DFT results

Compound	System	Method	Remark	Result
gallium vacancy near the heterointerface of pseudomorphic Al0.5Ga0.5N grown on GaN(0001)	4.2 Å into the GaN from interface 2, the N face, (000-1), of GaN against Al0.5Ga0.5N, at a site bonded to 4 N	TASK	one site in one model; the defect moves or rebonds away from this site; the same calculation in HSE06 missed its lab check	transition level above valence band of GaN (+3/0) 0.06 eV
As vacancy in the interfacial region of pseudomorphic In0.5Ga0.5P on GaAs(001)	4.9 Å into the GaAs from interface 1, at a site bonded to 4 Ga	TASK	one site in one model; the defect moves or rebonds away from this site; not converged with the cell's size; the same calculation in HSE06 missed its lab check	transition level above valence band of GaAs (-1/-3) 0.79 eV
rutile germanium dioxide	Se-for-O substitution	DFT-r2SCAN	this charge state isn't settled	distance from the Se atom to its nearest neighbour, O (charge +4) 1.77 Å; displacement of the Se atom from the lattice site (charge +4) 1.23 Å; distance from the Se atom to its nearest neighbour, Ge (charge +1) 2.19 Å; displacement of the Se atom from the lattice site (charge +1) 0.33 Å; distance from the Se atom to its nearest neighbour, Ge (charge 0) 2.16 Å; displacement of the Se atom from the lattice site (charge 0) 0.48 Å
tetragonal (P42/nmc) Hf0.75Zr0.25O2 with Ge on 6.25% of the cation sites	stress-free, one quasi-random Hf23Zr7Ge2O64 cell	HSE06 on r²SCAN+rVV10 geometries	not checked against measurements	calculated band gap (counting any defect levels) 6.00 eV